First-principles data

HISS predicts that YZr2N3 (P-3m1) has a stiffness matrix element C33 of 469.1 GPa, a stiffness matrix element C44 of 184.5 GPa, a Poisson's ratio ν_H in the Hill approximation of 0.216, a longitudinal acoustic velocity (polycrystalline average) of 8.324 km s⁻¹, a S-wave velocity of the polycrystalline material of 5.007 km s⁻¹ and a Debye temperature from elastic constants of 709.7 K. DFT-PBEsol gives intermetallic Sc₃Zn₂Al (P3̄m1) a stiffness matrix element C33 of 194.8 GPa, a stiffness matrix element C44 of 43.24 GPa, a Poisson's ratio ν_H in the Hill approximation of 0.256, a longitudinal acoustic velocity (polycrystalline average) of 5.756 km s⁻¹, a S-wave velocity of the polycrystalline material of 3.297 km s⁻¹ and a Debye temperature from elastic constants of 413.9 K. DFT-PBEsol predicts that Na₆S₂Se (I4/mmm) has a stiffness matrix element C33 of 52.54 GPa, a stiffness matrix element C44 of 17.16 GPa, a Poisson's ratio ν_H in the Hill approximation of 0.242, a longitudinal acoustic velocity (polycrystalline average) of 4.868 km s⁻¹, a S-wave velocity of the polycrystalline material of 2.839 km s⁻¹ and a Debye temperature from elastic constants of 325.3 K. DFT (LDA) predicts that TlGeP (P3m1) has a stiffness matrix element C33 of 129.9 GPa, a stiffness matrix element C44 of 29.45 GPa, a Poisson's ratio ν_H in the Hill approximation of 0.267, a longitudinal acoustic velocity (polycrystalline average) of 3.909 km s⁻¹, a S-wave velocity of the polycrystalline material of 2.203 km s⁻¹ and a Debye temperature from elastic constants of 249.3 K. hybrid DFT (HSE06) predicts that Hf4Cr (I4/m) has a stiffness matrix element C33 of 242.4 GPa, a stiffness matrix element C44 of 38.51 GPa, a Poisson's ratio ν_H in the Hill approximation of 0.301, a longitudinal acoustic velocity (polycrystalline average) of 3.817 km s⁻¹, a S-wave velocity of the polycrystalline material of 2.037 km s⁻¹ and a Debye temperature from elastic constants of 247.3 K. GAM gives intermetallic SrLaPd₂ (P4/mmm) a stiffness matrix element C33 of 71.39 GPa, a stiffness matrix element C44 of 15.62 GPa, a Poisson's ratio ν_H in the Hill approximation of 0.304, a longitudinal acoustic velocity (polycrystalline average) of 3.106 km s⁻¹, a S-wave velocity of the polycrystalline material of 1.648 km s⁻¹ and a Debye temperature from elastic constants of 181.7 K. DFT-PBEsol gives RbMgInBr6 (P312) a stiffness matrix element C33 of 13.78 GPa, a stiffness matrix element C44 of 5.73 GPa, a Poisson's ratio ν_H in the Hill approximation of 0.314, a longitudinal acoustic velocity (polycrystalline average) of 2.455 km s⁻¹, a S-wave velocity of the polycrystalline material of 1.278 km s⁻¹ and a Debye temperature from elastic constants of 130.2 K. DFT-PBEsol predicts that Sr2TlIO6 (R3) has a stiffness matrix element C33 of 45.98 GPa, a stiffness matrix element C44 of 26.30 GPa, a Poisson's ratio ν_H in the Hill approximation of 0.303, a longitudinal acoustic velocity (polycrystalline average) of 3.823 km s⁻¹, a S-wave velocity of the polycrystalline material of 2.032 km s⁻¹ and a Debye temperature from elastic constants of 263.8 K. PBEsol+D3(BJ)-ATM predicts that ordered Cs₂Te₀.₅Se₀.₅ (P4/mmm) has a stiffness matrix element C33 of 23.01 GPa, a stiffness matrix element C44 of 3.92 GPa, a Poisson's ratio ν_H in the Hill approximation of 0.356, a longitudinal acoustic velocity (polycrystalline average) of 2.211 km s⁻¹, a S-wave velocity of the polycrystalline material of 1.046 km s⁻¹ and a Debye temperature from elastic constants of 95.87 K. DFT-PBEsol predicts that InGa₂AsBi₂ (I4̄m2) has a stiffness matrix element C33 of 64.99 GPa, a stiffness matrix element C44 of 23.06 GPa, a Poisson's ratio ν_H in the Hill approximation of 0.318, a longitudinal acoustic velocity (polycrystalline average) of 3.219 km s⁻¹, a S-wave velocity of the polycrystalline material of 1.664 km s⁻¹ and a Debye temperature from elastic constants of 177.7 K. DFT-PBEsol predicts that Li2IBr (I-42d) has a stiffness matrix element C33 of 22.86 GPa, a stiffness matrix element C44 of 8.18 GPa, a max. Γ phonon freq. (computed cell) of 358.7 cm⁻¹, a Poisson's ratio ν_H in the Hill approximation of 0.365, a longitudinal acoustic velocity (polycrystalline average) of 2.795 km s⁻¹ and a S-wave velocity of the polycrystalline material of 1.290 km s⁻¹. DFT-PBEsol gives HfTa₃Nb₂C₆ (hafnium tantalum niobium carbide) (P3m1) a stiffness matrix element C33 of 569.0 GPa, a stiffness matrix element C44 of 261.5 GPa, a Poisson's ratio ν_H in the Hill approximation of 0.215, a longitudinal acoustic velocity (polycrystalline average) of 7.145 km s⁻¹, a S-wave velocity of the polycrystalline material of 4.305 km s⁻¹ and a Debye temperature from elastic constants of 634.2 K.